Relaxed structures from a DFT study of Cl at the Σ3 (111)[1-10] symmetric tilt grain boundary (coherent twin) in fcc Rh

They can include metastable forms and reference structures, such as a clean host or a free molecule. Learned potentials proposed many of the starting structures, and made any amorphous part.

A bicrystal and its third vector (ClRh143), relaxed in r2SCAN:
144
Lattice="8.0623 4.6548 0 -8.0623 4.6548 0 0 0 26.3559" pbc="T T T"
Rh -0.675 1.163 0
Rh 2.012 1.162 0
Rh -4.707 3.489 0
Rh -2.018 3.488 0
Rh 0.666 3.49 0
Rh 3.355 3.491 0
Rh 6.044 3.492 0
Rh -3.362 5.817 0
Rh -0.673 5.816 0
Rh 2.013 5.817 0
Rh 4.699 5.815 0
Rh 0.669 8.145 0
Rh 0.668 0.386 2.199
Rh -3.363 2.714 2.199
Rh -0.675 2.714 2.201
Rh 2.012 2.714 2.199
Rh 4.699 2.712 2.196
Rh -4.708 5.04 2.199
Rh -2.02 5.041 2.196
Rh 0.668 5.041 2.2
Rh 3.356 5.041 2.201
Rh 6.043 5.041 2.2
Rh -0.675 7.368 2.198
Rh 2.012 7.368 2.2
Rh -2.019 1.937 4.386
Rh 0.669 1.939 4.385
Rh 3.357 1.939 4.384
Rh -6.05 4.265 4.386
Rh -3.361 4.265 4.384
Rh -0.673 4.264 4.387
Rh 2.011 4.266 4.386
Rh 4.7 4.267 4.387
Rh 7.387 4.265 4.385
Rh -2.018 6.593 4.384
Rh 0.668 6.593 4.385
Rh 3.357 6.593 4.385
Rh -0.673 1.162 6.581
Rh -4.707 3.491 6.58
Rh -2.017 3.492 6.579
Rh 0.673 3.488 6.59
Rh 3.359 3.49 6.579
Rh 6.044 3.491 6.579
Rh -6.049 5.815 6.58
Rh -3.363 5.817 6.579
Rh -0.674 5.816 6.579
Rh 2.013 5.818 6.581
Rh 4.7 5.821 6.59
Rh 0.672 8.146 6.584
Rh 0.67 0.388 8.78
Rh -3.364 2.705 8.768
Rh -0.68 2.711 8.78
Rh 2.004 2.717 8.768
Rh 4.696 2.714 8.771
Rh -4.705 5.042 8.779
Rh -2.02 5.037 8.771
Rh 0.664 5.044 8.781
Rh 3.351 5.038 8.78
Rh 6.043 5.035 8.781
Rh -0.673 7.37 8.776
Rh 2.015 7.369 8.78
Rh -2.018 6.593 10.912
Rh -2.021 1.932 10.962
Rh 0.669 1.941 10.972
Rh 3.325 1.944 10.952
Rh -3.372 4.236 10.952
Rh -6.031 4.276 10.98
Rh -0.687 4.258 10.97
Rh 2.005 4.266 10.962
Rh 4.688 4.259 10.97
Rh 7.4 4.274 10.961
Rh 0.683 6.599 10.961
Rh 3.358 6.591 10.972
Rh -0.675 1.167 13.178
Rh 1.993 1.152 13.178
Rh -4.724 3.478 13.178
Rh -2.012 3.458 13.178
Rh 0.696 3.5 13.178
Rh 3.332 3.511 13.178
Rh 6.07 3.567 13.179
Rh -0.594 5.801 13.179
Rh 2.016 5.815 13.178
Rh 4.722 5.836 13.178
Cl -2.929 6.067 13.172
Rh 0.69 8.157 13.178
Rh -2.022 1.932 15.394
Rh 0.669 1.941 15.384
Rh 3.326 1.944 15.404
Rh -3.372 4.236 15.404
Rh -6.031 4.276 15.377
Rh -0.687 4.259 15.386
Rh 2.006 4.266 15.394
Rh 4.688 4.259 15.386
Rh 7.4 4.274 15.395
Rh -2.018 6.593 15.444
Rh 0.683 6.6 15.395
Rh 3.359 6.591 15.384
Rh 0.671 0.388 17.577
Rh -3.364 2.705 17.588
Rh -0.68 2.711 17.577
Rh 2.004 2.717 17.588
Rh 4.696 2.714 17.585
Rh -4.705 5.042 17.577
Rh -2.02 5.037 17.585
Rh 0.664 5.044 17.576
Rh 3.351 5.038 17.577
Rh 6.044 5.036 17.576
Rh -0.672 7.37 17.58
Rh 2.015 7.369 17.577
Rh -0.673 1.162 19.775
Rh -4.707 3.491 19.777
Rh -2.017 3.492 19.777
Rh 0.673 3.488 19.767
Rh 3.359 3.49 19.777
Rh 6.044 3.491 19.778
Rh -6.049 5.815 19.777
Rh -3.363 5.817 19.777
Rh -0.674 5.816 19.778
Rh 2.013 5.818 19.775
Rh 4.701 5.821 19.767
Rh 0.671 8.146 19.772
Rh -2.019 1.937 21.971
Rh 0.669 1.939 21.971
Rh 3.357 1.939 21.972
Rh -6.05 4.265 21.97
Rh -3.361 4.265 21.972
Rh -0.673 4.264 21.969
Rh 2.011 4.266 21.971
Rh 4.7 4.267 21.969
Rh 7.387 4.265 21.971
Rh -2.018 6.593 21.972
Rh 0.668 6.593 21.971
Rh 3.357 6.593 21.971
Rh 0.668 0.386 24.157
Rh -3.363 2.714 24.157
Rh -0.675 2.714 24.155
Rh 2.012 2.714 24.157
Rh 4.699 2.712 24.16
Rh -4.708 5.04 24.158
Rh -2.02 5.041 24.16
Rh 0.668 5.041 24.156
Rh 3.356 5.041 24.155
Rh 6.043 5.041 24.156
Rh -0.675 7.368 24.158
Rh 2.012 7.368 24.157

A bicrystal and its third vector (ClRh59), relaxed in r2SCAN:
60
Lattice="4.0312 2.3274 0.0001 -5.3749 4.6548 0 0.0002 0.0003 26.4069" pbc="T T T"
Rh -0.673 1.164 0
Rh 2.016 1.163 0
Rh -2.019 3.491 0
Rh 0.67 3.488 0
Rh -0.672 5.817 0
Rh 0.668 0.385 2.198
Rh -0.672 2.715 2.201
Rh 2.014 2.714 2.2
Rh -2.017 5.041 2.2
Rh 0.672 5.042 2.201
Rh -2.018 1.937 4.388
Rh 0.672 1.939 4.386
Rh 3.359 1.939 4.387
Rh -3.359 4.267 4.386
Rh -0.674 4.266 4.388
Rh -0.669 1.163 6.578
Rh 2.016 1.164 6.582
Rh -2.012 3.491 6.59
Rh 0.674 3.494 6.59
Rh -0.671 5.821 6.578
Rh 0.672 0.388 8.784
Rh -0.688 2.711 8.773
Rh 2.011 2.71 8.775
Rh -2.022 5.041 8.775
Rh 0.66 5.031 8.773
Rh 3.369 1.945 10.934
Rh 0.646 1.954 10.948
Rh -3.359 4.237 10.948
Rh -2.032 1.925 10.977
Rh -0.692 4.26 10.978
Rh -0.632 1.236 13.206
Cl 2.457 1.419 13.192
Rh -1.998 3.476 13.204
Rh 0.668 3.514 13.204
Rh -0.589 5.817 13.206
Rh -2.031 1.926 15.431
Rh -0.692 4.26 15.431
Rh 3.37 1.946 15.473
Rh 0.648 1.954 15.459
Rh -3.359 4.239 15.459
Rh 0.673 0.388 17.624
Rh -0.687 2.711 17.635
Rh 2.012 2.711 17.632
Rh -2.021 5.042 17.632
Rh 0.661 5.032 17.635
Rh -0.669 1.163 19.83
Rh 2.016 1.164 19.825
Rh -2.012 3.492 19.818
Rh 0.674 3.494 19.818
Rh -0.671 5.821 19.83
Rh -2.017 1.938 22.02
Rh 0.673 1.94 22.022
Rh 3.359 1.939 22.021
Rh -3.359 4.267 22.022
Rh -0.674 4.266 22.02
Rh 0.668 0.386 24.21
Rh -0.672 2.715 24.206
Rh 2.014 2.715 24.207
Rh -2.017 5.041 24.207
Rh 0.672 5.042 24.206

A bicrystal and its third vector (ClRh35), relaxed in r2SCAN:
36
Lattice="4.0312 2.3274 0.0003 -4.0312 2.3274 -0.0001 0.0012 0.0007 26.4875" pbc="T T T"
Rh -0.682 1.16 0
Rh 2.005 1.161 0
Rh 0.66 3.487 0
Rh 0.661 0.384 2.199
Rh -0.683 2.711 2.202
Rh 2.004 2.712 2.199
Rh -2.025 1.937 4.388
Rh 0.664 1.939 4.385
Rh 3.353 1.936 4.386
Rh -0.677 1.16 6.577
Rh 2.008 1.165 6.578
Rh 0.667 3.491 6.596
Rh -3.379 2.701 8.769
Rh -0.692 2.706 8.784
Rh 1.991 2.709 8.769
Rh -2.026 1.936 10.944
Rh 0.662 1.905 10.955
Rh 3.323 1.952 10.955
Rh -0.547 1.158 13.247
Rh 2.071 1.279 13.247
Cl 1.237 3.82 13.236
Rh -2.023 1.938 15.544
Rh 0.664 1.908 15.533
Rh 3.326 1.953 15.533
Rh -3.376 2.702 17.719
Rh -0.689 2.708 17.705
Rh 1.994 2.711 17.719
Rh -0.675 1.162 19.911
Rh 2.01 1.166 19.911
Rh 0.669 3.492 19.891
Rh -2.023 1.938 22.1
Rh 0.666 1.941 22.102
Rh 3.355 1.937 22.103
Rh 0.663 0.385 24.289
Rh -0.681 2.713 24.287
Rh 2.006 2.713 24.289
